CdHgZn2Se4 (P3m1, No. 156) was studied in HLE17, where its average electron effective mass equals 0.11 m0.
Sr2SnO4 (Cmce) was studied in HSE06+BSE, where its 589 nm refractive index with excitonic contributions included equals 2.040.
Hg3Zn2Te5 (Imm2, No. 44) was studied in AM05, where its calculated E_gap equals 0.00 eV.
CoNi3Fe2 (P2/m, No. 10) was studied in DFT (PBEsol) (remark: without LO-TO splitting), where its ω_max(Γ) equals 296 1/cm.
Within DFT (PBEsol), Hf5C2Ge2Sn (R3m, No. 160) is found to have a formation energy per atom of -0.07 eV/atom.
Rb2PI5 (I4mm) was studied in HISS, where its θD from elastic constants equals 105.1 K.
PbSn3Se4 (Cmmm) was studied in LAK, where its formation energy per atom equals -0.41 eV/atom.
Within DFT (PBEsol), TlPN2 (Fd-3m, No. 227) (remark: doubtful) is found to have a one-third of the trace of the high-frequency dielectric tensor of 8.109 and a directionally averaged long-wavelength refractive index of 2.848.
LaCo2Ga (R-3m, No. 166) was studied in HSE06 hybrid DFT, where its density of electronic states g(E) within roughly 0.2 eV on either side of the Fermi level equals 0.409 states/eV per atom, its spin polarization near EF equals -10.90 %, its modulus of rigidity (Hill average) equals 32.62 GPa, its Young's modulus (Voigt–Reuss–Hill average) equals 84.81 GPa, its elastic stiffness c11 equals 166.5 GPa and its elastic stiffness c12 equals 44.58 GPa.
Within r2SCAN meta-GGA, Ga2Se3 (I41md, No. 109) (+2.4% biaxial strain in the (001) plane) (remark: without LO-TO splitting) is found to have an ω_max(Γ) of 295 1/cm.
Within MACE-MPA-0 (machine-learned potential), PtCu2Al (I-4m2, No. 119) is found to have a cell volume per atom of 13.3 Å³ per atom.
In3PSb2 (P3m1, No. 156) was studied in PET-OMat-S (machine-learned potential), where its formation energy per atom equals -0.11 eV/atom.